DFT results

La2ScInO6 (R-3), on the lattice of La2AlInO6 by CAM-B3LYP (remark: without LO-TO splitting) -> ω_max(Γ) 798 cm⁻¹
AgIn2PSe2 (I-4m2, tetragonal) by HSE06 (remark: without LO-TO splitting) -> ω_max(Γ) 319 cm⁻¹